Computed values

At the r²SCAN level, La2N4SrTi [Cmcm] shows an average Sr Bader charge of 1.51 e, an average La Bader charge of 1.84 e, an average Ti Bader charge of 1.88 e and an average N Bader charge of -1.76 e. At the r²SCAN level, Gd4NiO4Se4 [C2/m] shows an average Gd Bader charge of 2.04 e, an average Ni Bader charge of 0.94 e, an average O Bader charge of -1.35 e and an average Se Bader charge of -0.93 e. According to r²SCAN, Au3In2Sn [P21/m] has an EFG tensor eigenvalue Vzz for Sn of 4.07 ×10²¹ V/m² and an EFG asymmetry parameter η at the Sn site of 0.34. According to r²SCAN, Ba4O3F2 [C2/m] has an energy separation ΔE to the next valence band of 0.00 eV. According to r²SCAN+rVV10, Nb2Te [P4/nmm] has a Nb 4d orbital occupancy per atom of 4.3, a Nb 4d-band center vs. EF (occupied states) of -2.19 eV, a Te 5s orbital occupancy per atom of 1.7, a Te 5s-band center vs. EF (occupied states) of -12.27 eV, a Te 5p orbital occupancy per atom of 4.2 and a Te 5p-band center vs. EF (occupied states) of -4.11 eV. At the r²SCAN+rVV10 level, C15H19CuN3O2 [P-1] shows a hull distance of 210 meV per atom, a cohesive energy of 4.72 eV atom⁻¹ and a theoretical density of 1.65 g/cm3. At the r²SCAN level, AlLaMg2Pt4 [R-3m] shows a calculated band-gap energy (incl. SOC) of 0.00 eV. According to r²SCAN, BaAuZn [P63/mmc] has a bulk modulus B of 44 GPa.